First-principles data

HISS predicts that the Rh_{Hf} defect in monoclinic HfO2 (#14) (total magnetic moment 1 μB for q = 0 and 0 μB for q = -1) has a mass-weighted displacement ΔQ between the charge states (0/-1) of 1.42 amu^½ Å and a largest displacement of an atom between the charge states (0/-1) of 0.11 Å.